First-principles data

Compound, Space group, System, Theory, Result
Ca2GaAlO5, Ima2, -, r²SCAN, static relative permittivity 12.2
Sr2Pd3O8, R-3m, at 600 K, r²SCAN, size of cubic forces relative to harmonic forces in per cent for classical thermal motion 19; percentage of the inverse lifetime of heat-carrying phonons due to four-phonon collisions 6; coherence contribution to lattice thermal conductivity in percent 5